DFT results

[HSE06 hybrid DFT] trigonal BiMg₂Te₂ (P3̄m1): calculated energy gap = 0.27 eV